Compound & Space group & Functional & Result \\
\hline
tetragonal mercury cadmium zinc selenide (Hg$_{2}$Cd$_{2}$ZnSe$_{5}$) & I-4m2 & r2SCAN+rVV10 & average QTAIM atomic volume of Hg 26.9 Å^3; average QTAIM atomic volume of Cd 22.0 Å^3; average QTAIM atomic volume of Zn 15.2 Å^3; average QTAIM atomic volume of Se 32.1 Å^3 \\
tetragonal NiPd$_{3}$ intermetallic & P4/mmm & DFT-HSE06 & calculated bandgap 0.0 eV \\
trigonal Hg$_{3}$PF$_{6}$ & P-31m & DFT-r2SCAN & reflectance at a wavelength of 450 nm 63 %; reflectance at a wavelength of 550 nm 65 %; reflectance at a wavelength of 633 nm 66 %; reflectance at a wavelength of 650 nm 66 % \\
orthorhombic thallium lead nickel fluoride (Tl$_{2}$PbNiF$_{6}$) & Pmmn & r2SCAN+U & average net Bader charge per Tl atom 0.87 e; average net Bader charge per Pb atom 1.59 e; average net Bader charge per Ni atom 1.49 e; average net Bader charge per F atom -0.80 e \\